Computed values

optB88-vdW//rev-vdW-DF2 gives the reaction RuO(chd)* → Ru(chd)* + O* on Ru(10-15) (chd: 1,3-cyclohexadiene) (remark: the same calculation in rev-vdW-DF2 missed its lab check) an activation energy (E_a) relative to the adsorbed reactant state of 0.56 eV.
rev-vdW-DF2 gives the surface reaction SiHF2_ads → SiF2_ads + H_ads on single-crystal Mo(321) (remark: this method missed its lab check) an activation energy (E_a) relative to the adsorbed reactant state of 0.15 eV.
rev-vdW-DF2 gives scission of surface-bound CHOH into surface-bound CH and OH on Ir(211) (remark: this method missed its lab check) an activation energy (E_a) relative to the adsorbed reactant state of 0.88 eV.
r2SCAN+rVV10//rev-vdW-DF2 predicts that bromine transfer from adsorbed SiHBr2 to the Si-terminated (10-11) surface of hexagonal MoSi2 to form adsorbed SiHBr (remark: the same calculation in rev-vdW-DF2 missed its lab check; the surface itself rearranges; an earlier saddle may be higher) has an activation energy (E_a) relative to the adsorbed reactant state of 0.03 eV.
RPBE//rev-vdW-DF2 gives the reaction Rh(CH3NC(CH3)NCH2)(CO)2* → Rh(CO)2* + CH3NC(CH3)NCH2* on Rh(111) (remark: a bond is so stretched that an adsorbate may be little more than its pieces; a ligand is bound by another atom than usual; the top lies below the separated reactants or products) an activation energy (E_a) relative to the adsorbed reactant state of -0.15 eV.
RPBE//rev-vdW-DF2 predicts that the dissociation of Al(acac)I2* into Al(acac)I* and I* on Al/Ni-terminated NiAl(110) (acac: acetylacetonate) (remark: the reactant is unbound in this method, so this means little) has an activation energy (E_a) relative to the adsorbed reactant state of 0.21 eV.